First-principles data

[HSE06-D3(BJ)//r2SCAN+rVV10] clean AlAs(001)-c(4×4)β, reaction GaCH3(g) → GaCH3* (adsorption of a growth species), 1.28 nm² cell (remark: a bond of the slab itself opens; its k-points omit Γ, so the gap may be too wide): calculated gap of the thin slab with its surface states (before adsorption) = 1.64 eV, highest occupied level of the slab (before adsorption, relative to vacuum) = -5.56 eV, lowest unoccupied level of the slab (before adsorption, relative to vacuum) = -3.92 eV, calculated gap of the thin slab with its surface states (with the molecule adsorbed) = 1.18 eV, highest occupied level of the slab (with the molecule adsorbed, relative to vacuum) = -5.09 eV, lowest unoccupied level of the slab (with the molecule adsorbed, relative to vacuum) = -3.91 eV
[r²SCAN] Mo (space group Im-3m, No. 229), Ru_Mo–Cl_Mo defect pair, supercell of 108 sites, pair distance 3.25 Å, ideal sites 3.15 Å apart, 2 shared host neighbours (remark: this method missed its lab check on indium's pairs in Cu and Ag): binding energy (positive if they attract) = 0.301 eV